Computed values

compound & space group & theory & total magnetic moment per atom [μB/atom] \\
\hline
Nb$_2$RuO$_7$ & C2/m, no. 12 & r2SCAN+rVV10 & 0.00 \\
InAgI$_2$ & I4/mcm, no. 140 & DFT-r2SCAN & 0.00 \\
Ti$_2$CoY$_2$N$_5$ & Cmcm, no. 63 & DFT-r2SCAN & 0.00 \\
W$_2$InN$_5$ & Cc, no. 9 & DFT-r2SCAN & 0.00 \\